Simulation summary

Sr on Si's site in 3C-SiC (F-43m) was studied in HSE06, where its E<sub>ZPL</sub> (electron capture, initial charge +1) equals 1.34 eV, its lattice reorganization energy λ (e⁻ capture, initial q = +1) equals 0.40 eV, its mean phonon energy E<sub>ph</sub> for capture of an electron by the +1 charge state equals 55 meV, its lower-bound estimate of the Huang–Rhys parameter S for electron trapping in charge state +1 equals 7.2, its classical electron capture barrier ΔE<sub>b</sub> (initial charge +1) equals 0.55 eV and its emission maximum assuming radiative electron capture by a center of charge +1 equals 0.94 eV.
Within DD-RSH-CAM, an antimony substitutional on boron in h-BN is found to have an E<sub>ZPL</sub> (electron capture, initial charge +1) of 5.33 eV, a lattice reorganization energy λ (e⁻ capture, initial q = +1) of 0.83 eV, a mean phonon energy E<sub>ph</sub> for capture of an electron by the +1 charge state of 88 meV, a lower-bound estimate of the Huang–Rhys parameter S for electron trapping in charge state +1 of 9.3, a classical electron capture barrier ΔE<sub>b</sub> (initial charge +1) of 6.14 eV and an emission maximum assuming radiative electron capture by a center of charge +1 of 4.50 eV.
Within r2SCAN with HSE06 band edges, a nitrogen substitutional on oxygen in polar orthorhombic ZrO<sub>2</sub> (substitutional site 4a, first coordination shell 3 × Zr and 1 × O, average site-to-neighbour distance 2.23 Å) (remark: this method missed its lab check on levels) is found to have an E<sub>ZPL</sub> (electron capture, initial charge 0) of 3.29 eV, a lattice reorganization energy λ (e⁻ capture, initial q = 0) of 1.02 eV, a mean phonon energy E<sub>ph</sub> for capture of an electron by the 0 charge state of 55 meV, a lower-bound estimate of the Huang–Rhys parameter S for electron trapping in charge state 0 of 18.5, a classical electron capture barrier ΔE<sub>b</sub> (initial charge 0) of 1.25 eV and an emission FWHM at 300 K for electron capture in charge state 0 of 0.63 eV.